We ran PBE on hexagonal ordered TaNbMo0.5W0.5N3 in P-6, No. 174 and found that its E_f is -0.8 eV atom⁻¹.